Re1 Ti2 (01-12) surface in P-3m1, no. 164 | r²SCAN | surface energy γ 2.5 J/m^2
Ca3 Ge3 Lu2 O12 (211) surface in Ia-3d, no. 230 | r²SCAN (remark: may be polar) | surface energy γ 1.9 J/m^2